Relaxed structures from a DFT study of the reaction Y-O + NH3 → Y-NH2 + H-O of one molecule with one Y-O bond in amorphous Y2Si2O7

They can include metastable forms, forms that only their symmetry keeps from distorting, and reference structures, such as a clean host or a free molecule. Many lattices were held, and may come from another functional. Learned potentials proposed many of the starting structures, and made any amorphous part.

A cell of the film with the gas or its products, at a minimum along the reaction's path (3 H, 1 N, 70 O, 20 Si and 20 Y atoms), relaxed in r2SCAN+rVV10:
114
Lattice="11.1059 0.0941 0.065 0.0935 11.8725 0.4058 0.0668 0.4114 10.7812" pbc="T T T"
O 8.459 9.042 0.491
O 4.779 3.778 0.64
Si 3.169 4.074 0.567
O 11.09 7.288 0.613
O 4.199 0.556 0.748
O 8.645 6.306 0.685
O 9.578 2.468 0.938
O 2.246 2.767 0.871
O 4.661 9.888 0.913
Si 10.264 5.942 0.984
O 0.798 0.483 1.297
Si 8.215 3.101 1.374
Y 6.388 5.41 1.525
Si 2.998 6.798 1.635
Si 1.059 10.731 1.563
O 6.716 11.466 1.639
O 2.67 5.192 1.707
O 4.648 6.93 1.754
Si 5.135 11.133 1.821
O 7.049 2.089 1.904
O 10.899 9.848 1.917
Y 8.729 10.448 2.205
Y 2.689 0.858 2.478
O 8.163 4.282 2.465
O 10.512 5.62 2.523
O 2.225 10.489 2.653
O 2.354 7.682 2.832
O 9.144 0.435 2.9
O 9.116 8.494 3.215
O 5.252 4.646 3.289
Y 0.113 7.485 3.256
O 7.046 6.767 3.359
O 4.697 11.324 3.387
O 3.256 2.716 3.462
Y 6.899 0.835 3.652
O 10.972 2.466 3.745
Si 9.907 1.26 4.059
Si 4.543 3.483 4.114
Si 8.264 7.476 4.125
Y 9.431 4.402 4.216
Y 4.917 6.675 4.201
Y 3.192 9.547 4.34
O 1.245 5.653 4.438
O 7.344 10.59 4.357
O 5.293 8.864 4.607
O 5.529 2.297 4.657
Y 1.543 3.519 4.748
O 8.622 2.012 4.807
O 9.41 6.566 4.835
O 2.541 11.655 5.1
Si 6.618 9.499 5.28
O 3.818 4.126 5.45
O 3.164 7.297 5.372
O 0.554 7.86 5.516
O 7.731 8.296 5.475
O 10.617 12.036 5.494
Si 1.682 6.669 5.639
O 7.766 4.391 5.657
O 10.754 4.031 6.033
O 5.659 6.116 6.151
O 1.875 2.178 6.446
Y 4.401 1.978 6.61
O 6.451 0.708 6.712
Si 6.921 5.282 6.708
O 2.681 9.66 6.661
Si 2.407 11.334 6.671
O 6.286 9.985 6.804
Y 7.967 2.502 6.937
O 1.823 5.843 7.043
Y 9.671 7.864 6.955
Si 10.563 11.489 7.009
O 9.989 10.018 7.204
O 9.606 0.753 7.509
Y 3.956 5.469 7.493
O 7.866 6.312 7.519
O 0.998 11.459 7.474
Si 10.638 4.432 7.565
O 3.578 11.979 7.563
O 6.278 4.099 7.686
Si 6.616 11.14 7.874
Si 1.928 2.667 7.989
O 3.344 3.436 7.982
O 10.515 5.996 8.002
Si 2.622 8.845 8.118
O 9.3 3.747 8.204
O 3.563 7.523 8.316
O 0.725 3.699 8.447
H 5.91 1.583 8.611
O 1.076 8.488 8.56
O 7.988 10.944 8.715
N 4.933 1.692 8.893
H 4.662 2.684 8.895
O 1.797 1.573 9.163
O 7.756 1.568 9.194
O 3.296 9.84 9.164
O 5.624 10.875 9.215
O 9.157 7.946 9.258
Si 8.856 12.204 9.332
Y 8.622 5.483 9.357
Y 1.29 6.436 9.422
O 2.95 5.149 9.884
Y 3.413 11.845 9.915
H 6.207 10.978 9.991
Y 10.856 9.671 10.286
O 6.672 7.529 10.39
Y 4.643 8.575 10.362
O 9.837 11.714 10.482
O 10.736 5.247 10.646
Si 8.195 8.084 10.564
Y 0.427 2.605 10.738
Y 6.033 2.338 10.805
O 7.491 4.216 10.849
O 1.53 10.808 10.814
O 2.715 7.722 10.932

A cell of the film after the reaction (3 H, 1 N, 70 O, 20 Si and 20 Y atoms), relaxed in r2SCAN+rVV10:
114
Lattice="11.1059 0.0941 0.065 0.0935 11.8725 0.4058 0.0668 0.4114 10.7812" pbc="T T T"
O 4.822 4.048 0.496
Si 3.181 4.157 0.506
O 8.501 9.136 0.521
O 4.106 0.42 0.662
O 9.595 2.527 0.802
O 2.356 2.788 0.793
O 8.645 6.416 0.764
O 11.127 7.339 0.793
O 4.623 9.8 0.959
Si 10.233 5.998 1.072
Si 8.186 3.041 1.249
O 0.842 0.512 1.294
O 6.928 2.009 1.335
O 2.651 5.251 1.645
Y 6.418 5.429 1.603
Si 1.065 10.756 1.62
Si 3.058 6.845 1.704
O 6.727 11.257 1.73
Si 5.118 11.11 1.776
O 4.694 6.942 1.901
O 10.864 9.937 1.971
Y 8.704 10.434 2.347
Y 2.766 0.892 2.446
O 8.02 4.009 2.533
O 10.339 5.629 2.602
O 2.219 10.521 2.706
O 9.062 0.59 2.778
O 2.336 7.783 2.805
Y 0.139 7.487 3.245
Y 6.804 0.883 3.308
O 5.241 4.628 3.342
O 9.134 8.471 3.264
O 4.721 11.376 3.354
O 3.195 2.788 3.479
O 7.17 6.641 3.476
O 10.887 2.586 3.705
Si 9.835 1.365 3.98
Si 4.543 3.429 4.145
Y 9.29 4.416 4.249
O 1.273 5.676 4.17
Si 8.328 7.468 4.224
Y 3.25 9.529 4.302
Y 5.094 6.62 4.399
O 7.384 10.702 4.42
O 5.493 2.165 4.558
O 5.361 8.888 4.642
O 8.558 2.067 4.769
Y 1.504 3.567 4.8
O 9.461 6.58 4.963
O 2.615 11.668 5.07
O 3.213 7.199 5.296
Si 6.675 9.572 5.311
O 10.597 12.102 5.343
Si 1.736 6.536 5.476
O 7.751 8.336 5.502
O 3.98 4.006 5.569
O 0.645 7.756 5.557
O 7.606 4.422 5.78
O 10.672 4.04 6.011
O 1.889 2.13 6.43
O 5.611 6.134 6.465
O 1.809 5.365 6.615
O 2.576 9.635 6.594
Si 2.378 11.328 6.614
Y 4.454 1.859 6.662
O 6.346 10.018 6.848
Si 10.52 11.522 6.848
O 6.454 0.735 6.856
Y 8.048 2.52 6.913
Si 6.942 5.35 6.935
Y 9.815 7.902 6.973
O 9.894 10.068 6.96
O 9.604 0.788 7.38
O 0.939 11.456 7.354
Si 10.735 4.473 7.549
Y 3.787 5.332 7.54
O 7.987 6.416 7.542
O 3.527 11.898 7.586
Si 6.676 11.146 7.943
Si 1.935 2.555 7.985
O 10.722 6.042 8.032
Si 2.433 8.824 8.038
O 3.387 3.265 8.083
O 6.451 4.224 8.076
O 9.348 3.866 8.186
O 3.043 7.332 8.15
O 0.741 3.601 8.427
O 0.891 8.641 8.601
O 8.061 11.002 8.783
Si 8.851 0.432 8.868
N 4.872 1.553 8.949
O 7.873 1.693 9.103
O 3.331 9.676 9.057
O 1.754 1.451 9.151
O 9.246 8.015 9.343
O 5.71 10.73 9.289
Y 8.81 5.616 9.363
H 5.424 0.859 9.457
H 4.176 1.953 9.589
Y 1.296 6.624 9.648
O 2.872 5.174 9.81
Y 3.3 11.666 9.908
Y 6.191 3.019 10.076
H 6.31 10.844 10.054
O 6.71 7.63 10.402
Y 4.714 8.605 10.386
Y 10.773 9.764 10.371
O 9.998 11.864 10.371
Si 8.223 8.163 10.614
Y 0.476 2.587 10.718
O 10.761 5.363 10.705
O 7.649 4.492 10.838
O 1.541 10.727 10.889
O 2.821 7.756 10.97

A cell of the film with the gas or its products, at a minimum along the reaction's path (3 H, 1 N, 70 O, 20 Si and 20 Y atoms), relaxed in r2SCAN+rVV10:
114
Lattice="11.143 0.1058 -0.0613 0.1051 11.2073 -0.0547 -0.059 -0.0543 11.3881" pbc="T T T"
O 11.036 0.272 -0.027
Si 10.247 7.115 0.015
O 3.6 1.615 0.085
H 6.613 10.769 0.331
N 6.947 0.487 0.361
O 10.362 5.57 0.471
O 5.636 3.641 0.818
Y 2.376 8.073 0.879
O 8.21 3.736 1.009
O 2.314 5.745 0.985
O 1.183 2.204 1.081
O 9.877 8.192 1.21
Y 9.45 10.871 1.21
H 6.817 0.91 1.326
O 6.194 8.697 1.27
Si 2.805 1.999 1.395
Si 6.588 7.076 1.382
Si 6.843 3.37 1.801
Y 10.298 3.677 1.759
O 5.289 6.273 1.861
O 3.194 3.448 2.077
O 3.74 9.316 2.106
O 9.606 1.643 2.433
Si 2.388 4.867 2.362
O 7.859 6.999 2.418
O 3.06 0.892 2.543
O 6.639 1.936 2.525
Si 5.289 9.283 2.526
Si 9.061 8.063 2.63
O 0.877 4.493 2.834
O 8.535 9.577 2.84
O 1.316 8.276 2.86
O 0.239 10.913 2.918
O 6.883 4.37 3.143
O 5.81 10.652 3.18
O 3.102 5.638 3.56
Y 2.265 10.326 3.591
Si 10.468 1.006 3.656
Y 4.864 1.538 3.69
O 10.101 7.551 3.744
O 9.49 4.586 3.783
O 5.524 8.191 3.775
Y 5.136 5.629 4.077
Si 0.47 7.915 4.188
O 0.36 2.049 4.364
Si 8 4.365 4.379
Y 7.616 10.463 4.695
O 9.527 0.364 4.801
O 4.583 3.395 4.793
Y 0.312 4.648 4.926
O 8.068 2.871 5.046
O 2.601 0.711 5.142
O 1.066 6.702 5.117
O 3.463 9.126 5.224
O 0.668 9.184 5.232
O 7.248 5.428 5.33
Si 4.979 8.533 5.315
O 6.169 1.065 5.514
Si 1.485 1.756 5.601
O 8.888 9.031 5.75
O 2.106 3.296 5.828
O 4.887 7.071 5.967
O 5.935 9.639 5.975
Si 7.325 2.018 6.181
Si 3.812 3.411 6.24
Y 2.167 7.962 6.583
Y 10.506 10.652 6.622
O 10.334 4.094 6.671
O 0.543 1.277 6.82
O 4.23 4.771 6.933
O 9.999 6.721 6.874
O 8.151 0.91 7.038
Si 8.975 8.039 7.024
O 3.984 2.109 7.186
O 6.688 3.145 7.199
Y 6.264 5.632 7.344
Y 5.256 11.201 7.45
O 7.556 7.558 7.598
Si 9.848 5.292 7.667
O 1.328 9.623 7.99
O 9.726 9.015 8.087
O 8.356 5.104 8.213
Y 10.529 2.458 8.379
O 2.457 6.607 8.356
O 3.722 8.79 8.411
O 3.321 0.042 8.731
O 10.125 0.346 8.74
Si 6.72 2.916 8.834
O 6.569 10.11 8.844
O 10.784 4.937 8.988
O 5.315 6.811 9.011
Si 2.623 9.918 8.988
O 5.853 1.584 9.148
Si 3.782 7.271 9.065
O 8.257 2.611 9.303
Y 7.991 0.299 9.414
Y 3.426 2.17 9.447
O 6.24 4.288 9.507
O 1.185 1.866 9.74
Y 7.302 8.23 9.666
Y 10.96 9.722 9.784
O 3.17 4.24 10.015
Y 1.5 5.482 10.155
O 9.148 7.05 10.186
Y 8.577 4.719 10.436
O 2.106 9.618 10.479
O 3.448 7.112 10.642
O 8.873 9.864 10.664
O 10.281 2.808 10.926
O 0.481 7.519 10.926
Si 0.346 1.624 11.116
Y 4.831 5.192 11.094
H 6.205 1.011 11.232
O 6.879 6.489 11.286

A cell of the film with the gas or its products, at a minimum along the reaction's path (3 H, 1 N, 70 O, 20 Si and 20 Y atoms), relaxed in r2SCAN+rVV10:
114
Lattice="11.143 0.1058 -0.0613 0.1051 11.2073 -0.0547 -0.059 -0.0543 11.3881" pbc="T T T"
Si 10.254 7.136 -0.068
Y 4.839 4.933 -0.033
N 6.357 0.386 0.06
O 10.738 0.357 0.083
H 5.839 1.27 0.132
O 3.572 1.604 0.071
O 10.406 5.603 0.404
Y 2.256 8.183 0.851
H 6.229 11.106 0.877
O 8.25 3.863 0.995
O 2.209 5.913 1.044
O 1.169 2.183 1.109
O 5.666 3.227 1.109
O 10.034 8.236 1.119
Y 8.724 0.115 1.213
O 6.1 8.527 1.192
Si 2.803 2.076 1.378
Si 6.612 6.946 1.373
Si 7.093 3.146 1.815
O 3.19 3.645 1.775
Y 10.363 3.776 1.751
O 5.464 6.01 1.991
O 3.723 9.377 2.014
O 7.248 1.58 2.247
O 7.974 7.052 2.271
O 9.815 1.745 2.435
Si 2.379 4.971 2.355
Si 5.264 9.233 2.433
Si 9.134 8.181 2.477
O 3.169 1.106 2.626
O 8.534 9.675 2.672
O 0.92 4.488 2.851
O 1.393 8.312 2.931
O 5.857 10.63 2.984
O 0.496 10.996 3.03
Y 5.2 1.612 3.314
O 6.944 3.919 3.286
O 3.125 5.623 3.595
Si 10.587 1.015 3.651
O 10.092 7.707 3.678
O 5.452 8.199 3.706
Y 2.387 10.353 3.671
O 9.541 4.582 3.786
Y 5.138 5.432 4.214
Si 0.462 7.966 4.204
Si 8.11 4.245 4.449
O 0.377 2.091 4.465
O 4.479 3.183 4.614
Y 7.661 10.446 4.642
O 9.576 0.334 4.734
Y 0.391 4.602 4.949
O 0.983 6.704 5.129
O 8.323 2.824 5.227
O 6.24 1.131 5.276
O 7.292 5.326 5.309
Si 4.995 8.48 5.282
O 3.445 8.99 5.342
O 0.64 9.187 5.305
O 2.503 0.589 5.352
Si 1.447 1.725 5.699
O 8.873 9.033 5.783
O 2.122 3.253 5.88
O 5.117 7.026 5.913
O 5.906 9.684 5.852
Si 3.828 3.302 6.106
Si 7.344 1.956 6.154
O 4.362 4.732 6.57
O 10.408 4.227 6.709
Y 2.021 7.95 6.677
Y 10.474 10.685 6.652
O 0.47 1.337 6.925
O 8.036 0.72 6.951
O 10.026 6.88 7.085
Si 8.9 8.121 7.118
O 4.014 2.111 7.177
O 6.692 3.068 7.188
Y 6.288 5.625 7.339
Y 5.086 11.169 7.328
O 7.501 7.541 7.632
Si 9.87 5.376 7.72
O 1.148 9.581 8.079
O 8.358 5.079 8.197
O 9.445 9.211 8.2
O 2.477 6.479 8.365
Y 10.469 2.504 8.465
O 3.542 8.741 8.503
O 3.179 0.002 8.663
O 10.042 0.406 8.771
Si 6.65 2.841 8.83
O 6.325 10.03 8.78
O 5.285 6.833 8.943
Si 2.467 9.906 9.032
O 5.772 1.502 9.054
O 10.745 4.982 9.066
Si 3.746 7.212 9.117
Y 7.85 0.187 9.216
O 8.181 2.525 9.318
Y 3.308 2.101 9.416
O 6.152 4.184 9.56
Y 7.113 8.211 9.698
O 1.105 1.774 9.811
Y 10.751 9.824 9.938
O 3.142 4.16 10.108
Y 1.493 5.482 10.21
O 9.025 7.095 10.224
Y 8.547 4.762 10.411
O 1.971 9.736 10.552
O 3.44 7.062 10.699
O 0.452 7.521 10.737
O 8.607 9.976 10.721
H 5.919 11.007 10.658
O 10.269 2.893 10.941
Si 0.244 1.615 11.192
O 6.771 6.308 11.262

A cell of the film with the gas or its products, at a minimum along the reaction's path (3 H, 1 N, 70 O, 20 Si and 20 Y atoms), relaxed in r2SCAN+rVV10:
114
Lattice="11.143 0.1058 -0.0613 0.1051 11.2073 -0.0547 -0.059 -0.0543 11.3881" pbc="T T T"
N 6.8 0.635 0.038
Si 10.222 7.096 0.008
O 3.562 1.599 0.075
Y 4.853 4.818 0.082
H 6.167 1.417 0.207
O 10.272 5.585 0.506
Y 2.267 8.165 0.894
O 8.196 3.752 1.028
O 1.163 2.168 1.116
O 2.173 5.908 1.077
Y 8.615 0.128 1.244
O 10.014 8.238 1.159
O 6.098 8.519 1.208
Si 2.8 2.064 1.385
O 5.623 3.144 1.36
Si 6.603 6.938 1.403
O 3.163 3.648 1.752
Y 10.321 3.764 1.81
Si 7.096 3.12 1.99
O 5.436 6.012 2.005
O 3.723 9.394 2.016
O 7.955 7.043 2.319
O 9.839 1.711 2.403
Si 2.36 4.956 2.375
Si 5.263 9.24 2.444
Si 9.108 8.183 2.522
O 3.138 1.109 2.646
O 7.291 1.617 2.579
O 8.491 9.661 2.712
O 0.908 4.463 2.872
O 1.399 8.313 2.973
O 0.512 10.976 3.016
O 5.829 10.611 3.07
O 6.987 4.077 3.344
Y 5.174 1.568 3.359
Si 10.6 0.994 3.632
O 3.112 5.586 3.625
O 10.086 7.715 3.712
O 5.4 8.175 3.709
Y 2.396 10.354 3.685
O 9.571 4.626 3.842
Y 5.14 5.441 4.24
Si 0.453 7.982 4.238
O 0.373 2.079 4.457
Si 8.138 4.328 4.521
O 4.482 3.18 4.633
Y 7.642 10.497 4.637
O 9.591 0.328 4.725
Y 0.42 4.627 4.971
O 0.984 6.725 5.164
O 8.319 2.881 5.255
Si 4.986 8.483 5.291
O 0.619 9.205 5.34
O 2.461 0.575 5.394
O 6.253 1.13 5.405
O 7.333 5.409 5.39
O 3.438 9.009 5.386
Si 1.417 1.73 5.714
O 8.848 9.074 5.787
O 2.105 3.255 5.886
O 5.097 7.032 5.936
O 5.904 9.683 5.851
Si 3.819 3.302 6.118
Si 7.378 2.002 6.211
O 4.356 4.73 6.591
Y 10.457 10.704 6.642
O 10.386 4.306 6.729
Y 2.015 7.965 6.715
O 0.412 1.377 6.937
O 8.192 0.854 7.025
O 10.023 6.946 7.116
Si 8.873 8.167 7.12
O 3.97 2.103 7.179
O 6.702 3.14 7.213
Y 5.026 11.144 7.332
Y 6.28 5.652 7.369
O 7.497 7.572 7.663
Si 9.86 5.455 7.762
O 1.09 9.562 8.128
O 9.448 9.27 8.178
O 8.362 5.128 8.259
Y 10.414 2.645 8.406
O 2.483 6.474 8.392
O 3.499 8.75 8.556
O 3.104 0.003 8.698
O 6.296 10.01 8.748
Si 6.647 2.853 8.844
O 10.022 0.449 8.867
O 5.749 1.516 8.976
O 5.283 6.866 8.965
O 10.768 5.023 9.076
Si 2.406 9.904 9.084
Si 3.742 7.219 9.157
Y 7.723 0.197 9.307
O 8.188 2.571 9.319
Y 3.326 2.099 9.419
O 6.145 4.155 9.648
Y 7.089 8.224 9.741
H 10.267 0.559 9.838
O 1.077 1.913 9.766
Y 10.668 9.56 9.988
O 3.185 4.15 10.149
Y 1.536 5.458 10.227
O 9.067 7.153 10.229
Y 8.498 4.729 10.472
O 1.891 9.698 10.594
O 3.429 7.05 10.733
O 8.589 9.902 10.716
O 0.447 7.443 10.828
O 10.279 2.994 10.955
Si 0.258 1.72 11.167
H 6.206 11.006 11.195
O 10.639 0.384 11.276
O 6.798 6.279 11.305

A cell of the film after the reaction (3 H, 1 N, 70 O, 20 Si and 20 Y atoms), relaxed in r2SCAN+rVV10:
114
Lattice="11.143 0.1058 -0.0613 0.1051 11.2073 -0.0547 -0.059 -0.0543 11.3881" pbc="T T T"
O 10.662 0.372 0.038
N 6.869 0.688 0.025
Si 10.223 7.096 -0.014
O 3.583 1.606 0.065
Y 4.823 4.77 0.106
H 6.254 1.488 0.173
O 10.305 5.577 0.472
Y 2.272 8.168 0.884
O 8.194 3.74 1.041
O 1.158 2.162 1.077
O 2.208 5.917 1.086
O 10.005 8.21 1.159
O 6.084 8.5 1.206
Y 8.649 0.134 1.273
Si 2.79 2.056 1.366
O 5.625 3.122 1.414
Si 6.583 6.917 1.409
O 3.162 3.641 1.737
Y 10.338 3.77 1.783
Si 7.109 3.112 2.024
O 5.414 5.996 2.014
O 3.717 9.388 2.024
O 7.939 7.025 2.322
O 9.838 1.75 2.431
Si 2.373 4.95 2.376
Si 5.258 9.227 2.444
Si 9.098 8.159 2.517
O 3.137 1.106 2.631
O 7.297 1.611 2.629
O 8.485 9.639 2.704
O 0.916 4.461 2.852
O 1.383 8.314 2.955
O 5.829 10.601 3.063
O 0.498 10.998 3.056
Y 5.174 1.551 3.362
O 7.009 4.1 3.355
O 3.116 5.545 3.65
Si 10.59 1.026 3.657
O 10.074 7.718 3.719
O 5.409 8.167 3.71
Y 2.382 10.354 3.69
O 9.594 4.66 3.821
Si 0.448 7.981 4.227
Y 5.154 5.433 4.254
O 0.372 2.102 4.481
Si 8.168 4.371 4.515
Y 7.643 10.468 4.611
O 9.561 0.351 4.73
O 4.529 3.148 4.655
Y 0.444 4.624 4.955
O 0.979 6.726 5.154
O 8.357 2.933 5.259
Si 4.985 8.48 5.29
O 0.631 9.204 5.324
O 2.462 0.583 5.391
O 7.36 5.449 5.388
O 3.435 8.995 5.369
O 6.369 1.093 5.497
Si 1.435 1.75 5.724
O 8.861 9.106 5.824
O 5.903 9.682 5.845
O 2.14 3.267 5.877
O 5.104 7.033 5.944
Si 3.847 3.299 6.13
Si 7.469 2.04 6.249
O 4.393 4.728 6.585
Y 10.49 10.709 6.617
O 10.395 4.362 6.712
Y 2.019 7.953 6.709
O 0.439 1.421 6.957
O 8.406 1.048 7.139
O 3.981 2.105 7.199
O 6.731 3.16 7.234
O 10.051 7.007 7.183
Si 8.883 8.213 7.172
Y 6.31 5.662 7.371
Y 5.075 11.152 7.352
O 7.515 7.582 7.69
Si 9.888 5.492 7.775
O 1.124 9.55 8.115
O 9.421 9.345 8.221
O 8.395 5.116 8.264
Y 10.284 2.673 8.363
O 2.504 6.46 8.376
O 3.533 8.734 8.549
O 3.239 11.189 8.632
O 6.379 10.044 8.744
O 10.265 0.396 8.827
Si 6.638 2.845 8.86
O 5.775 1.491 8.969
O 5.304 6.858 8.969
H 0.052 0.559 9.119
O 10.798 5.014 9.069
Si 3.761 7.201 9.147
Si 2.437 9.881 9.073
Y 7.819 0.204 9.335
Y 3.274 2.074 9.413
O 8.176 2.582 9.37
O 6.127 4.139 9.67
O 1.022 1.735 9.767
Y 7.097 8.24 9.769
Y 10.678 9.662 10.052
O 3.144 4.12 10.155
Y 1.536 5.478 10.227
O 9.038 7.114 10.234
Y 8.468 4.739 10.492
O 1.924 9.709 10.588
O 3.425 7.042 10.718
O 0.44 7.468 10.814
O 8.577 9.877 10.753
O 10.265 2.956 10.934
Si 0.184 1.633 11.182
H 6.253 11.068 11.23
O 6.777 6.252 11.316
